Calculated properties

According to DFT-PBEsol, MoB3 in P-6m2 has a ΔE<sub>f</sub> of -0.32 eV/atom.

According to r2SCAN+rVV10, HgRb<sub>2</sub>S<sub>2</sub> in Pa-3, No. 205 has a ΔE<sub>f</sub> of -0.92 eV/atom.

According to DFT-r2SCAN, Ni<sub>9</sub>Ti<sub>2</sub>Hf in C2/m, No. 12 (NM calculation) has a ΔE<sub>f</sub> of -0.47 eV/atom.

At the DFT-PBE level, Al<sub>2</sub>FeRbF<sub>9</sub> in Cmmm, No. 65 shows a ΔE<sub>f</sub> of -3.07 eV/atom.

In the lab, CrF4 (phase not stated) shows a formation enthalpy of -1248 kJ/mol, or -2.587 eV/atom. At the DFT-r2SCAN level, CrF<sub>4</sub> in I4<sub>1</sub>md, No. 109 shows a ΔE<sub>f</sub> of -2.69 eV/atom.

According to DFT-PBE, SnScSe<sub>2</sub>Br in Pnma, No. 62 has a ΔE<sub>f</sub> of -1.20 eV/atom.

At the DFT-r2SCAN level, Ni<sub>7</sub>Co<sub>9</sub>H<sub>4</sub> in Cmmm, No. 65 shows a ΔE<sub>f</sub> of 0.01 eV/atom.

At the DFT-PBE level, Al<sub>2</sub>MgS<sub>4</sub> in I-4, No. 82 shows a ΔE<sub>f</sub> of -1.20 eV/atom.